First-principles data

transition-state theory on rev-vdW-DF2//r2SCAN+rVV10 gives the reaction Ru(dmbd)(CO)2* + H2 → Ru(dmbd)(CO)2(H2) (which leaves the surface) on amorphous Si3N4 with 4.3 NH2 and 4.3 NH per nm², carrying the product of Ru(dmbd)(CO)3 → Ru(dmbd)(CO)2* + CO (1.16 nm² supercell, gas pressure 10 Pa) (remark: not checked against measurements; its edge-sharing tetrahedra may be unusually reactive; one patch of a glass that a learned potential made; the slab has a lower form) an Arrhenius activation energy for reaction from the adsorbed state (250 °C) of 1.05 eV, a log10 of the first-order rate constant for reaction of the adsorbed species, in s⁻¹, at 250 °C of 3.0, a log10(k_rev/s⁻¹) at 250 °C of 8.7 and a log10 of the reactive sticking coefficient at 250 °C of -10.2.
transition-state theory on r2SCAN+rVV10 gives the reaction OH* + iPrOH → OiPr* + H2O (iPrOH = isopropanol) on amorphous SiO2 with 4.1 OH per nm² (1.45 nm² cell, gas at 10 Pa) (remark: this method missed its lab check on sticking probabilities; one patch of a glass that a learned potential made; the slab has a lower form) an Arrhenius activation energy for reaction from the adsorbed state (250 °C) of 1.29 eV, a log10 A (s⁻¹), reaction from the adsorbed state, 250 °C of 11.5, a log10 of the first-order rate constant for reaction of the adsorbed species, in s⁻¹, at 250 °C of -0.8, a log10(k_rev/s⁻¹) at 250 °C of 5.8 and a log10 of the reactive sticking coefficient at 250 °C of -8.6.
transition-state theory on optB88-vdW//r2SCAN+rVV10 gives the reaction Ru(tmm)(CO)3 → Ru(tmm)(CO)2* + CO (Ru(tmm)(CO)3 = tricarbonyl(trimethylenemethane)ruthenium) at a full inhibitor layer of bis(dimethylamino)dimethylsilane (bound by SiMe2(NMe2)2 + H* → SiC4H12N* + C2H7N; 1.8 per nm²), less one molecule per cell, on OH-terminated amorphous Al2O3 (7.2 OH nm⁻²) (1.11 nm² supercell, gas pressure 10 Pa) (remark: not checked against measurements; an unconfirmed saddle; one patch of a glass that a learned potential made; the slab has a lower form; with estimated vibrations) an Arrhenius activation energy for reaction from the adsorbed state (250 °C) of 1.51 eV, a log10 of the first-order rate constant for reaction of the adsorbed species, in s⁻¹, at 250 °C of -1.1, a log10(k_rev/s⁻¹) at 250 °C of 5.9 and a log10 of the reactive sticking coefficient at 250 °C of -10.5.
transition-state theory on r2SCAN+rVV10 gives the reaction HfCp2Me2 → Hf(C5H5)2Me* + Me* (HfCp2Me2 = bis(cyclopentadienyl)dimethylhafnium) at a full inhibitor layer of pyridine (bound by pyridine → C5H4N* + ½ H2; 4.7 per nm²) on clean W(110) surface (1.48 nm² supercell, gas pressure 10 Pa) (remark: not checked against measurements; a higher saddle may lie on the way; the reference layer relaxed to a lower form; with estimated vibrations) an Arrhenius activation energy for reaction from the adsorbed state (250 °C) of 3.16 eV, a log10 A (s⁻¹), reaction from the adsorbed state, 250 °C of 10.0, a log10 of the first-order rate constant for reaction of the adsorbed species, in s⁻¹, at 250 °C of -20.4, a log10(k_rev/s⁻¹) at 250 °C of -7.1 and a log10 of the reactive sticking coefficient at 250 °C of -32.7.